First-principles data

Calculations on F2 adsorbed on GaN(0001) with NH2 on 3/4 of the top Ga atoms and NH3 on the remaining 1/4 (coverage 0.95 per nm², reacted: split into F (unbound) and F (on Ga), 1 F-F bond opened) with r²SCAN+rVV10 (remark: not checked against measurements; the slab has an unscreened polarization field; other products may be lower) yield a reactive adsorption energy from the gas (negative if exothermic) of -5.36 eV.